DFT results

Calculations on MgCdSSe in R3m (on the lattice of MgZnSSe) with HSE06 yield a calculated band-gap energy of 2.44 eV.
With GGA-PBEsol, we obtain for BaCdSeTe in R3m, rhombohedral (keeping the BaSrSeTe lattice) a calculated band-gap energy of 0.87 eV.
With BLYP, we obtain for PtCuAl6 in P4/mmm, tetragonal a calculated band-gap energy of 0.00 eV.
With N12, we obtain for Fe3Co3Pd2 in Fmmm, orthorhombic a calculated band-gap energy of 0.00 eV.
With GGA-PBEsol, we obtain for InAlBAs3 in P3m1, trigonal (P3m1 ordering, 33% unlike pairs) a calculated band-gap energy of 0.00 eV.
With r2SCAN+rVV10, we obtain for Co2Cu2In2BiSb in P1, triclinic (P1 ordering, 50% unlike pairs) a calculated band-gap energy of 0.00 eV.
Calculations on YAs (yttrium monoarsenide) in Pm-3m, cubic (keeping the YSb lattice) with r²SCAN yield a calculated band-gap energy of 0.00 eV.
Calculations on SrNiPdGaSi in Pma2 with HSE06 yield a calculated band-gap energy of 0.00 eV.
With HSE06, we obtain for CsRb3P2F10 in Pmm2, orthorhombic a calculated band-gap energy of 5.70 eV.
Calculations on Ba4Hf3TiO11 in P4mm, tetragonal with AM05 yield a calculated band-gap energy of 0.00 eV.
With r2SCAN+D3(BJ), we obtain for W3MoSe4Te4 in Pm (+1.5% biaxial strain in the (001) plane) a calculated band-gap energy of 0.00 eV.
Calculations on BeCu2SiS4 in Aem2 with HISS yield a calculated band-gap energy of 3.09 eV.
With HSE06+D3, we obtain for ordered GaSe0.25S0.75 in Pm, monoclinic a calculated band-gap energy of 2.43 eV.
With GW (G0W0@HSE06), we obtain for Hf2ZrSiC4 in P3m1, trigonal (P3m1 ordering, 20% unlike pairs) a calculated band-gap energy of 1.78 eV.
Calculations on Ta4Co7Ag in R-3m, rhombohedral (under uniaxial strain of -3% in the [1-100] direction) with HSEsol yield a calculated band-gap energy of 0.00 eV.
Calculations on Sn3Ge in I-42d (on the lattice of Sn3Pb) with LAK yield a calculated band-gap energy of 0.00 eV.
With HSE06, we obtain for NaCuFeTeSe in P3m1, trigonal a calculated band-gap energy of 0.00 eV.
Calculations on Ga2Al8P4Sb5As in C2, monoclinic with M06 yield a calculated band-gap energy of 1.95 eV.
With r²SCAN, we obtain for BaYCu2Si2 in P-3m1, trigonal (keeping the BaYCu2Ge2 lattice) a calculated band-gap energy of 0.00 eV.
With LDA, we obtain for FeSiAl in I4mm, tetragonal a calculated band-gap energy of 0.00 eV.
With PBEsol0, we obtain for Mg3PbZn2S6 in P1, triclinic a calculated band-gap energy of 3.22 eV.
Calculations on Li2HgSnS2Se2 in Fmm2 with revTPSS yield a calculated band-gap energy of 1.16 eV.
Experimentally, unstrained WSe2 (2H) has a band gap of 1.2 eV (indirect, bulk). Calculations on WSe2 (tungsten(IV) selenide) in P-6m2, hexagonal (under +1.8% shear between [11-20] and [1-100]) with DD-RSH-CAM yield a calculated band-gap energy of 1.61 eV.
Calculations on Ca2PbCl6 in P-31m, trigonal (+1.5% (0001) biaxial strain) with rev-vdW-DF2 yield a calculated band-gap energy of 3.88 eV.